Calculated properties

[ωB97M-V//ωB97X-D3(BJ)] gaseous Ni(OH)(dmamp), name: (1-dimethylamino-2-methyl-2-propoxo)(hydroxo)nickel (remark: spin-contaminated): proportion of O 2p character in the vertically ionised molecular orbital = 30 %, proportion of Ni 3d character in the vertically ionised molecular orbital = 28 %, proportion of N 2p character in the vertically ionised molecular orbital = 23 %, proportion of Ni 4s character in the vertically ionised molecular orbital = 6 %, proportion of H 1s character in the vertically ionised molecular orbital = 5 %, r_rms of the orbital vacated on vertical ionisation = 1.8 angstrom